Computed values

1. V_O–2F complex near the a-SiO2/a-InGaZnO4 interface in model 2, 1.3 Å deep in a-InGaZnO4, measured from interface 2: HSE06 hybrid DFT (remark: one site in one model; shallow levels aren't counted) thermodynamically stable charge state for all Fermi levels in the gap of amorphous InGaZnO4 0.00 e